r²SCAN+rVV10 gives the reaction WF6 → WF5* + F* (dissociative adsorption) on clean MgO(100) (surface supercell of 1.41 nm²) a length of the new W-O bond in the product of 1.71 Å and a length of the new F-Mg bond in the product of 2.24 Å.